MgLa2CoAg (space group P4/mmm) by MACE-MPA-0 (machine-learned potential) → modulus of rigidity (Hill average) 15.32 GPa, Hill Young's modulus E_H 40.56 GPa, C11 56.93 GPa, C12 29.75 GPa, C13 23.39 GPa, C33 79.90 GPa
ZrSc2Pt3In3 (space group Amm2, orthorhombic) by PET-OMAD-S (machine-learned potential) → modulus of rigidity (Hill average) 49.24 GPa, Hill Young's modulus E_H 130.7 GPa, Poisson's ratio (Voigt–Reuss–Hill average) 0.327, longitudinal acoustic velocity (polycrystalline average) 4.210 km s⁻¹, S-wave velocity of the polycrystalline material 2.137 km s⁻¹, Debye temperature from elastic constants 267.2 K
V2Mn3Al (space group P4/mmm, tetragonal) by PET-OMat-S (machine-learned potential) → modulus of rigidity (Hill average) 97.08 GPa, Hill Young's modulus E_H 238.3 GPa, C11 288.4 GPa, C12 64.81 GPa, C13 75.68 GPa, C33 301.2 GPa
BeCdO2 (space group I-42d, tetragonal) by r2SCAN → modulus of rigidity (Hill average) 60.15 GPa, Hill Young's modulus E_H 159.3 GPa, C11 258.8 GPa, C12 124.0 GPa, C13 131.8 GPa
Ti3Te2Se (space group R32) by optPBE-vdW → modulus of rigidity (Hill average) 61.57 GPa, Hill Young's modulus E_H 150.8 GPa, C11 138.8 GPa, C12 49.16 GPa, C13 65.17 GPa, C33 204.4 GPa
Lu3S4 (space group C2/m, monoclinic) by PET-OMat-S (machine-learned potential) → modulus of rigidity (Hill average) 39.65 GPa, Hill Young's modulus E_H 97.36 GPa, Poisson's ratio (Voigt–Reuss–Hill average) 0.228, longitudinal acoustic velocity (polycrystalline average) 4.053 km s⁻¹, S-wave velocity of the polycrystalline material 2.406 km s⁻¹, Debye temperature from elastic constants 280.5 K
TiMnIrSn (space group F-43m, cubic) by MACE-MPA-0 (machine-learned potential) → modulus of rigidity (Hill average) 44.84 GPa, Hill Young's modulus E_H 121.7 GPa, C11 156.3 GPa, C12 134.3 GPa, C44 102.6 GPa, Poisson's ratio (Voigt–Reuss–Hill average) 0.357
RuPd3Pt2Si3 (space group Amm2, orthorhombic) by PET-OMat-S (machine-learned potential) → modulus of rigidity (Hill average) 50.84 GPa, Hill Young's modulus E_H 139.8 GPa, Poisson's ratio (Voigt–Reuss–Hill average) 0.375, longitudinal acoustic velocity (polycrystalline average) 4.734 km s⁻¹, S-wave velocity of the polycrystalline material 2.120 km s⁻¹, Debye temperature from elastic constants 291.3 K
Co2Ag3Cu2 (space group C2/m) by EAM (force field) → modulus of rigidity (Hill average) 31.71 GPa, Hill Young's modulus E_H 87.80 GPa, Poisson's ratio (Voigt–Reuss–Hill average) 0.384, longitudinal acoustic velocity (polycrystalline average) 4.218 km s⁻¹, S-wave velocity of the polycrystalline material 1.828 km s⁻¹, Debye temperature from elastic constants 253.8 K
GeSi5 (space group R32, rhombohedral) by PET-OMat-S (machine-learned potential) → modulus of rigidity (Hill average) 57.80 GPa, Hill Young's modulus E_H 139.4 GPa, C11 161.0 GPa, C12 44.29 GPa, C13 29.40 GPa, C33 183.9 GPa
MgSc2N (space group P63/mmc, hexagonal) by MACE-MPA-0 (machine-learned potential) → modulus of rigidity (Hill average) 27.35 GPa, Hill Young's modulus E_H 71.86 GPa, C11 146.2 GPa, C12 54.31 GPa, C13 17.98 GPa, C33 117.4 GPa
CsLaSn2O6 (space group P4/mmm, tetragonal) by SevenNet-0 (machine-learned potential) → modulus of rigidity (Hill average) 77.04 GPa, Hill Young's modulus E_H 194.9 GPa, C11 231.9 GPa, C12 93.93 GPa, C13 85.67 GPa, C33 248.1 GPa